DFT results

r²SCAN+U with independent particles and HSE06's gap run on BaV3O8 (space group No. 11), gap: HSE06, wavelength: 365, thickness: 500 finished: spread of the onset of absorption between polarisations = 0.14 eV, absorption coefficient at 365 nm = 8.13 per μm, limiting solar efficiency of a film 500 nm thick = 3.7 %, electronic permittivity by independent particles = 4.58, Abbe number = 14.5
r²SCAN with independent particles and HSE06's gap run on chalcopyrite CuBS2 finished: spread of the onset of absorption between polarisations = 0.25 eV, electronic permittivity by independent particles = 7.11
r²SCAN with independent particles and HSE06's gap run on BiAs3Te6 (space group No. 160), gap: HSE06, wavelength: 193, thickness: 500 finished: spread of the onset of absorption between polarisations = 0.01 eV, absorption coefficient at 193 nm = 93.72 per μm, limiting solar efficiency of a film 500 nm thick = 10.2 %, electronic permittivity by independent particles = 61.69
r²SCAN with independent particles and HSE06's gap run on AgPS (space group No. 62) finished: spread of the onset of absorption between polarisations = 0.76 eV, electronic permittivity by independent particles = 8.56, limiting solar efficiency of a film 500 nm thick = 21.3 %, absorption coefficient at 589 nm = 3.18 per μm
r²SCAN with independent particles and HSE06's gap run on CsSb2F7 (space group No. 15), gap: HSE06, wavelength: 589, thickness: 500 finished: spread of the onset of absorption between polarisations = 0.13 eV, absorption coefficient at 589 nm = 0.00 per μm, limiting solar efficiency of a film 500 nm thick = 0.0 %, electronic permittivity by independent particles = 2.62, Abbe number = 41.4
r²SCAN with independent particles and HSE06's gap run on NdSb3Te6 (space group R-3m) finished: spread of the onset of absorption between polarisations = 0.02 eV, electronic permittivity by independent particles = 24.86, limiting solar efficiency of a film 500 nm thick = 21.7 %, absorption coefficient at 589 nm = 90.11 per μm
r²SCAN with independent particles and HSE06's gap run on AlSiTe3 (space group No. 162) finished: spread of the onset of absorption between polarisations = 0.04 eV, electronic permittivity by independent particles = 10.52, limiting solar efficiency of a film 500 nm thick = 16.9 %, absorption coefficient at 589 nm = 2.67 per μm
r²SCAN with independent particles and r²SCANh's gap run on Ag2HgGeTeS3 (space group No. 1), gap: own, wavelength: 2000, thickness: 500 finished: spread of the onset of absorption between polarisations = 0.23 eV, absorption coefficient at 2000 nm = 0.00 per μm, limiting solar efficiency of a film 500 nm thick = 30.6 %, electronic permittivity by independent particles = 7.82
r²SCAN with independent particles and HSE06's gap run on STAS (Sr3Al3TaSi2O14), gap: HSE06, wavelength: 470, thickness: 500 finished: spread of the onset of absorption between polarisations = 0.13 eV, absorption coefficient at 470 nm = 0.00 per μm, limiting solar efficiency of a film 500 nm thick = 0.0 %, electronic permittivity by independent particles = 2.96, Abbe number = 56.5
r²SCAN+U with independent particles and r²SCAN+U's gap run on Cu2NiSiO5 (space group No. 12) finished: spread of the onset of absorption between polarisations = 0.10 eV, electronic permittivity by independent particles = 4.06, absorption coefficient at 589 nm = 0.64 per μm, limiting solar efficiency of a film 30 nm thick = 6.24 %
r²SCAN with independent particles and HSE06's gap run on InGeTe3 (space group No. 162) finished: spread of the onset of absorption between polarisations = 0.10 eV, electronic permittivity by independent particles = 12.76, limiting solar efficiency of a film 500 nm thick = 11.0 %, absorption coefficient at 589 nm = 26.27 per μm
r²SCAN with independent particles and PBE0's gap run on ZrSnO4 (space group Cmmm), gap: own, wavelength: 589, thickness: 500 finished: spread of the onset of absorption between polarisations = 1.00 eV, absorption coefficient at 589 nm = 0.00 per μm, limiting solar efficiency of a film 500 nm thick = 0.0 %, electronic permittivity by independent particles = 3.76, Abbe number = 48.2
r²SCAN with independent particles and HSE06's gap run on Ga2S5 (space group C2/m) finished: spread of the onset of absorption between polarisations = 0.61 eV, electronic permittivity by independent particles = 8.11, limiting solar efficiency of a film 500 nm thick = 6.8 %, absorption coefficient at 589 nm = 0.00 per μm
r²SCAN+rVV10 with independent particles and HSE06's gap run on CsAs2Te4 (space group No. 2) finished: spread of the onset of absorption between polarisations = 0.29 eV, electronic permittivity by independent particles = 12.00, limiting solar efficiency of a film 500 nm thick = 29.9 %, absorption coefficient at 589 nm = 44.63 per μm
r²SCAN with independent particles and r²SCANh's gap run on NaLuO2 (space group R-3m), gap: own, wavelength: 589, thickness: 500 finished: spread of the onset of absorption between polarisations = 0.12 eV, absorption coefficient at 589 nm = 0.00 per μm, limiting solar efficiency of a film 500 nm thick = 0.0 %, electronic permittivity by independent particles = 3.39, Abbe number = 42.1
r²SCAN with independent particles and HSE06's gap run on K2CuNbSe4 (space group No. 70), gap: HSE06, wavelength: 589, thickness: 500 finished: spread of the onset of absorption between polarisations = 0.15 eV, absorption coefficient at 589 nm = 0.00 per μm, limiting solar efficiency of a film 500 nm thick = 6.3 %, electronic permittivity by independent particles = 5.45
r²SCAN+U with independent particles and r²SCAN+U's gap run on Mg4W2O9 (space group No. 15) finished: spread of the onset of absorption between polarisations = 0.26 eV, electronic permittivity by independent particles = 4.22, absorption coefficient at 589 nm = 5.29 per μm
r²SCAN+rVV10 with independent particles and HSE06's gap run on Zn2Sn2As3P (space group C2), gap: HSE06, wavelength: 589, thickness: 500 finished: spread of the onset of absorption between polarisations = 0.07 eV, absorption coefficient at 589 nm = 9.06 per μm, limiting solar efficiency of a film 500 nm thick = 28.3 %, electronic permittivity by independent particles = 11.67
r²SCAN+rVV10 with independent particles and HSE06's gap run on Co3(C2O4)(SeO3)2 (space group No. 12), gap: HSE06, wavelength: 193, thickness: 500 finished: spread of the onset of absorption between polarisations = 0.06 eV, absorption coefficient at 193 nm = 42.63 per μm, limiting solar efficiency of a film 500 nm thick = 1.8 %, electronic permittivity by independent particles = 3.63, Abbe number = 22.8
r²SCAN with independent particles and HSE06's gap run on Ga2Te3 (space group No. 9) finished: spread of the onset of absorption between polarisations = 0.29 eV, electronic permittivity by independent particles = 9.52, limiting solar efficiency of a film 30 nm thick = 10.47 %, absorption coefficient at 589 nm = 9.63 per μm
r²SCAN with independent particles and HSE06's gap run on In2Se5 (space group No. 12) finished: spread of the onset of absorption between polarisations = 0.36 eV, electronic permittivity by independent particles = 10.57, limiting solar efficiency of a film 500 nm thick = 19.5 %, absorption coefficient at 589 nm = 2.97 per μm
r²SCAN+U with independent particles and r²SCAN+U's gap run on FeTiO3 (space group No. 2) finished: spread of the onset of absorption between polarisations = 0.02 eV, electronic permittivity by independent particles = 5.73, absorption coefficient at 589 nm = 4.26 per μm, limiting solar efficiency of a film 30 nm thick = 6.2 %
r²SCAN with independent particles and HSE06's gap run on Ba2SrTeO6 (space group R-3), gap: HSE06, wavelength: 180, thickness: 500 finished: spread of the onset of absorption between polarisations = 0.02 eV, absorption coefficient at 180 nm = 26.52 per μm, limiting solar efficiency of a film 500 nm thick = 0.0 %, electronic permittivity by independent particles = 3.49, Abbe number = 47.5
r²SCAN with independent particles and HSE06's gap run on CuInSeS (space group No. 24), gap: HSE06, wavelength: 1310, thickness: 500 finished: spread of the onset of absorption between polarisations = 0.07 eV, absorption coefficient at 1310 nm = 0.00 per μm, limiting solar efficiency of a film 500 nm thick = 31.2 %, electronic permittivity by independent particles = 7.92